According to r²SCAN with semicore states, a Zn atom (bonded to 5 O at 1.93 to 2.27 Å) in amorphous Ga-Zn oxide (Ga:Zn = 1:5) (defect-free, quenched sample 6) (remark: such values missed their lab check; a learned potential made the glass) has a QCC C_Q for Zn-67 of -25.5 MHz.
According to r2SCAN, a Zn atom (bonded to 4 O; 2.11 Å from the defect) at an O vacancy with one H 4.0 Å away (charge -1; as H on metal; the missing O was bonded to 2 Ga and 2 Zn; the metals nearest to the vacant site are Ga at 1.3 Å, Zn at 1.8 Å, Zn at 2.1 Å, Zn at 3.2 Å and Zn at 3.4 Å) in non-crystalline Ga-Zn oxide of metal composition Ga:Zn = 1:1 (remark: such values missed their lab check; a learned potential made the glass; metals trap two of the electrons) has a QCC C_Q for Zn-67 of -16.6 MHz and an EFG asymmetry parameter η of 0.57.
At the r2SCAN level, a Zn atom (bonded to 5 O; to 4 O without the defect; 3.44 Å from the defect) at interstitial H (charge -1; as a hydroxyl; nearest metals Zn at 2.4 Å, In at 2.5 Å, Zn at 2.6 Å, In at 2.7 Å and Zn at 2.7 Å) in non-crystalline In-Zn oxide of metal composition In:Zn = 1:2 (remark: such values missed their lab check; a learned potential made the glass; it may ionize in a larger cell; metals trap two of the electrons, and in HSE06 such forms are almost never as stable as charge +1) shows a QCC C_Q for Zn-67 of 14.2 MHz and an EFG asymmetry parameter η of 0.86.